Simulation summary

compound & system & functional & remark & adsorption energy penalty vs. the clean surface (positive = weaker binding) [eV] \\
\hline
CH3OH adsorbed on Ru(0001) precovered with 1.9 (MeCp) per nm² & 1.59 nm² cell & RPBE//rev-vdW-DF2 & the same calculation in rev-vdW-DF2 missed its lab check on clean surfaces; the clean surface's cell may differ in width & 0.19 \\
NH3 adsorbed on Mo(110) precovered with 2.3 acac per nm² & 1.75 nm² cell, acac: acetylacetonate & optB88-vdW//rev-vdW-DF2 & the same calculation in rev-vdW-DF2 missed its lab check on clean surfaces; the layer has a lower arrangement that the search missed; the clean surface's cell may differ in width & -0.02 \\
Rh(acac)3 on the Zn-covered Rh(111) surface (Zn coverage 15.9 nm⁻²) & 1.57 nm² cell, acac: acetylacetonate & optB88-vdW//rev-vdW-DF2 & the same calculation in rev-vdW-DF2 missed its lab check on clean surfaces; it binds differently on the clean surface & 1.81 \\
CHOH(ads) on Ir(111) with an initial EtCp coverage of 1.2 per nm² & slab area 1.61 × 10⁻¹⁴ cm² per cell & optB88-vdW//rev-vdW-DF2 & the same calculation in rev-vdW-DF2 missed its lab check on clean surfaces; the clean surface's cell may differ in width & 0.11 \\